We ran r2SCAN+U on ScVF<sub>7</sub> (Cmcm) and found that its d<sub>NN</sub>(V–F) is 1.74 angstrom and its d<sub>NN</sub>(Sc–F) is 2.03 angstrom.
We ran r²SCAN on SrNb2O4 (Pbcm) and found that its shear modulus is 80.4 GPa, its Young's modulus E is 207 GPa, its negative ratio of transverse to axial strain is 0.29, its volumetric mass density is 5.97 g cm⁻³, its inverse volume compressibility is 159 GPa and its universal anisotropy index A^U is 2.0.
When Zn<sub>2</sub>Sn<sub>2</sub>As<sub>3</sub>P (C2) is calculated with r2SCAN+rVV10, the shear modulus is 37.5 GPa, the Young's modulus E is 94.9 GPa, the negative ratio of transverse to axial strain is 0.27, the volumetric mass density is 5.33 g cm⁻³, the inverse volume compressibility is 67.6 GPa and the universal anisotropy index A^U is 0.60.
We ran r2SCAN+rVV10 shifted to the HSE06 gap on Na<sub>3</sub>SiTe<sub>3</sub> (P2<sub>1</sub>/c) and found that its 589 nm refractive index along an indicatrix axis inclined at 59° to a is 2.50, its n at 589 nm along the indicatrix axis 29° from the crystallographic c axis is 2.66 and its b-axis refractive index at 589 nm is 2.67.
We ran r2SCAN+rVV10 on Ba4RhAgZn2 (P-6m2) and found that its shear modulus is 5.3 GPa, its Young's modulus E is 14.4 GPa, its negative ratio of transverse to axial strain is 0.37, its volumetric mass density is 4.89 g cm⁻³, its inverse volume compressibility is 17.2 GPa and its universal anisotropy index A^U is 2.4.
We ran r²SCAN on Y2CoZn (P21/m) and found that its average Bader charge of Y is 1.45 e, its average Bader charge of Co is -1.67 e and its average Bader charge of Zn is -1.23 e.
We ran r²SCAN on Ba<sub>3</sub>Zn<sub>8</sub>Al<sub>3</sub> (Immm) and found that its volume is 22.5 A^3/atom.
We ran HSE06 on RbAuPo<sub>2</sub> (P4/mbm) and found that its calculated lowest direct bandgap is 1.36 eV and its calculated band-gap energy (incl. SOC) is 0.00 eV.
When VCuZn (I4mm) is calculated with r²SCAN, the ΔE<sub>f</sub> is -0.06 eV atom⁻¹.
We ran r²SCAN on LaTc4Ge2 (Cmmm) and found that its average QTAIM atomic volume of La is 21.5 Å^3, its average QTAIM atomic volume of Tc is 16.1 Å^3 and its average QTAIM atomic volume of Ge is 19.6 Å^3.
We ran r²SCAN on Hf<sub>3</sub>CuSi<sub>3</sub> (C2/m) and found that its bulk modulus B<sub>0</sub> is 163 GPa.
When Rb3CoRh2Se6 (C2/m) is calculated with r²SCAN, the Co-site V<sub>zz</sub> is 0.23 ×10²¹ V/m², the EFG asymmetry parameter η at the Co site is 0.34, the magnitude of the Co quadrupole coupling constant is 2.34 MHz, the highest NQR transition frequency for Co is 0.496 MHz, the Rh-site V<sub>zz</sub> is 1.30 ×10²¹ V/m² and the EFG asymmetry parameter η at the Rh site is 0.05.
When Y<sub>2</sub>Zr<sub>3</sub>Ni<sub>4</sub> (P2<sub>1</sub>/c) is calculated with r²SCAN, the ΔE<sub>f</sub> is -0.34 eV atom⁻¹.
When VW<sub>2</sub>B<sub>2</sub> (P4/mbm) is calculated with r²SCAN, the shear modulus is 228 GPa, the Young's modulus E is 558 GPa, the negative ratio of transverse to axial strain is 0.22, the volumetric mass density is 13.5 g cm⁻³, the inverse volume compressibility is 334 GPa and the universal anisotropy index A^U is 0.05.
We ran r²SCAN on Zr<sub>5</sub>ZnSb<sub>9</sub> (P4/n) and found that its 4d-projected electron count per Zr site in the occupied bands is 3.2, its zirconium 4d band centre (filled states only, Fermi level at zero) is -2.18 eV, its 3d-projected electron count per Zn site in the occupied bands is 9.9, its zinc 3d band centre (filled states only, Fermi level at zero) is -7.74 eV, its 5s-projected electron count per Sb site in the occupied bands is 1.6 and its antimony 5s band centre (filled states only, Fermi level at zero) is -9.55 eV.
We ran r²SCAN on Ba3SbO6 (R-3) and found that its calculated E<sub>gap</sub> is 0.00 eV.
We ran r²SCAN on La<sub>6</sub>IrGa<sub>2</sub> (Amm2) and found that its imaginary part of the interband dielectric function at 0.5 eV is 91, its imaginary part of the interband dielectric function at 0.75 eV is 63, its imaginary part of the interband dielectric function at 1 eV is 46, its imaginary part of the interband dielectric function at 1.25 eV is 38, its imaginary part of the interband dielectric function at 1.5 eV is 28 and its imaginary part of the interband dielectric function at 2 eV is 21.
When YIrBi (F-43m) is calculated with r2SCAN+rVV10, the volume is 24.3 A^3/atom.
When LaNiRh (Imma) is calculated with r²SCAN, the NN Ni–Ni separation is 2.55 angstrom, the d<sub>NN</sub>(Ni–Rh) is 2.64 angstrom and the d<sub>NN</sub>(La–Ni) is 3.02 angstrom.
We ran r²SCAN on AgInMo2O8 (P-3m1) and found that its d<sub>NN</sub>(Mo–O) is 1.71 angstrom, its d<sub>NN</sub>(In–O) is 2.13 angstrom and its d<sub>NN</sub>(Ag–O) is 2.55 angstrom.
When BaEr<sub>2</sub>S<sub>4</sub> (Pnma) is calculated with r²SCAN (remark: 4f levels left out), the hull distance is 0.0 meV per atom and the volumetric mass density is 5.65 g cm⁻³.
When PdPtCuGa (F-43m) is calculated with r²SCAN, the d<sub>NN</sub>(Pd–Cu) is 2.62 angstrom, the d<sub>NN</sub>(Pd–Ga) is 2.62 angstrom and the d<sub>NN</sub>(Pt–Cu) is 2.62 angstrom.
We ran r²SCAN on Ca<sub>3</sub>EuPt<sub>2</sub>Si<sub>6</sub> (P6/mmm) and found that its average Bader charge of Ca is 1.44 e, its average Bader charge of Eu is 1.32 e, its average Bader charge of Pt is -1.80 e and its average Bader charge of Si is -0.34 e.
We ran r²SCAN on SrMg<sub>2</sub>Zn (Cmcm) and found that its 44 component of the elastic stiffness tensor in Voigt notation is 13.9 GPa, its 55 component of the elastic stiffness tensor in Voigt notation is 36.7 GPa and its 66 component of the elastic stiffness tensor in Voigt notation is 27.4 GPa.